Calculated properties

Ti6Nb2Mo [P-3m1]; r²SCAN; states at the Fermi level per eV per atom of its element (Ti 3d): 1.15; states at the Fermi level per eV per atom of its element (Nb 4d): 0.99; states at the Fermi level per eV per atom of its element (Mo 4d): 0.82
Sc3PdC4 [Immm]; r²SCAN; states at the Fermi level per eV per atom of its element (Sc 3d): 0.35; states at the Fermi level per eV per atom of its element (Pd 4d): 0.26; states at the Fermi level per eV per atom of its element (C 2p): 0.15
Y2Cu2Ga [C2/c]; r²SCAN; states at the Fermi level per eV per atom of its element (Y 4d): 0.71; states at the Fermi level per eV per atom of its element (Cu 3d): 0.079; states at the Fermi level per eV per atom of its element (Ga 4s): 0.029; states at the Fermi level per eV per atom of its element (Ga 4p): 0.35
HfZrTiNi3PdAs4 [Pm]; r²SCAN; states at the Fermi level per eV per atom of its element (Hf 5d): 0.14; states at the Fermi level per eV per atom of its element (Zr 4d): 0.18; states at the Fermi level per eV per atom of its element (Ti 3d): 0.30; states at the Fermi level per eV per atom of its element (Ni 3d): 0.14; states at the Fermi level per eV per atom of its element (Pd 4d): 0.054; states at the Fermi level per eV per atom of its element (As 4s): 0.004
Ca6In5Sn [Cmmm]; r²SCAN; states at the Fermi level per eV per atom of its element (Ca 3d): 0.31; states at the Fermi level per eV per atom of its element (In 5s): 0.057; states at the Fermi level per eV per atom of its element (In 5p): 0.48; states at the Fermi level per eV per atom of its element (Sn 5s): 0.038; states at the Fermi level per eV per atom of its element (Sn 5p): 0.54
Ta2NbPd8 [C2/m]; r²SCAN; states at the Fermi level per eV per atom of its element (Ta 5d): 1.04; states at the Fermi level per eV per atom of its element (Nb 4d): 1.21; states at the Fermi level per eV per atom of its element (Pd 4d): 0.25
Mg2IrGa3 [R-3m]; r²SCAN; states at the Fermi level per eV per atom of its element (Ir 5d): 0.55; states at the Fermi level per eV per atom of its element (Ga 4s): 0.057; states at the Fermi level per eV per atom of its element (Ga 4p): 0.37
HfTiNb14 [Cmmm]; r²SCAN; states at the Fermi level per eV per atom of its element (Hf 5d): 1.16; states at the Fermi level per eV per atom of its element (Ti 3d): 1.74; states at the Fermi level per eV per atom of its element (Nb 4d): 1.21